Computed values

r2SCAN on r2SCAN+rVV10 geometries gives a surface Hf atom (bonded to 5 O, and to Cl of the adsorbate; 1.2 Å below the adsorbate-free surface's top heavy atom; one of 2 alike) beside reacted AlCl3 (split into AlCl2 (on Hf and O) and Cl (on Hf)) on bare, unpassivated (001) surface of the monoclinic polymorph of HfO₂ (coverage 0.95 per nm²) (remark: the surface is metastable, as it has a lower form; other products may be lower) a Bader effective charge of hafnium in the ground state of 2.55 e, a q_Bader(Hf) with the core hole (hole charge included) of 2.69 e and a spread of initial-state Hf 4f7/2 binding-energy shifts over like sites (maximum minus minimum) of 0.20 eV.